First-principles data

Co₄Pt₅Zn(1 1 0) (P4/mmm), 3.8 Å thin film by HSE06 -> calculated bandgap energy 0.0 eV
In2S3 (Cmc21), sheet, 1 layer by HSEsol (remark: doubtful) -> m_h* (harmonic average over directions) 1.433 m_e
RuSn₂ (I4/mcm), indium at the ruthenium position, 1-in-8 replacement by r2SCAN -> electronic DOS in a window of about ±0.4 eV centered on the Fermi energy 0.456 states/eV per atom
rock-salt cadmium(II) selenide, niobium at the cadmium position, 1-in-16 replacement by HSE06 -> electronic DOS in a window of about ±0.4 eV centered on the Fermi energy 0.273 states/eV per atom
HfV₈W₃ (P3m1), neutral tungsten monovacancy (next to 3 Hf, 12 V and 1 W), 36-atom cell, μ_i = μ_i(pure element) by r2SCAN -> defect formation enthalpy ΔH_f 6.2 eV
Pt₃Ni, (100) surface slab, around 8 angstroms thick, outermost nickel swapped out for tungsten by PBEsol -> electronic DOS in a window of about ±0.2 eV centered on the Fermi energy 1.115 states/eV per atom
La₂Cu₂Al₃Ga₃ (C2) by MACE-MPA-0 (machine-learned potential) -> bulk modulus K 74 GPa
Zr₂TiNbN₄ (P4mm), oxygen at the nitrogen position (next to 4 Nb, 1 Ti and 1 Zr), 1-in-16 replacement by r2SCAN -> lattice parameter a 3.167 Å, cell parameter along the c axis 8.935 Å, average distance from the dopant site to its 6 nearest neighbors 2.313 Å, ΔV_atom/V_atom 0.223 %
Sc₅Co₂Ag (Fmmm), neutral silver on the cobalt site, 32-atom cell, μ_i = μ_i(pure element) by r2SCAN -> defect formation enthalpy ΔH_f 0.3 eV
Mn₂FeB₂ (P4/mbm) by PBEsol -> electronic DOS in a window of about ±0.2 eV centered on the Fermi energy 0.800 states/eV per atom, spin polarisation near the Fermi level 18.97 %, G_VRH 172.5 GPa, VRH Young's modulus 426.9 GPa, elastic tensor component C11 487.2 GPa, elastic tensor component C12 137.3 GPa
Ga₄Al₅InP₄Sb₆ (Cm) by PBEsol -> formation energy referenced to the R3m phases of Ga₂Al₃P₂Sb₃ and Ga₂In₃P₂Sb₃ 5.928 meV per atom
Nb₄O₅ (P4₂/nmc) by TM -> electronic DOS in a window of about ±0.4 eV centered on the Fermi energy 0.313 states/eV per atom
ordered CdS₀.₄Se₀.₆ (Cm), neutral sulfur monovacancy (site 2 of 2), 30-atom cell, μ_i = μ_i(pure element) by r²SCAN+rVV10 -> defect formation enthalpy ΔH_f 3.2 eV
LaAgO (P4/nmm) by MACE-MPA-0 (machine-learned potential) -> lowest optical phonon frequency at Γ (imaginary shown as negative) 50.10 1/cm
lanthanum yttriate(101̄1) (P6/mmm), 8.1 Å thin film by r2SCAN -> calculated bandgap energy 2.9 eV
Na₂SrO₂(112̄0) (P3̄m1), 9.4 Å thin film by TM -> EA 1.9 eV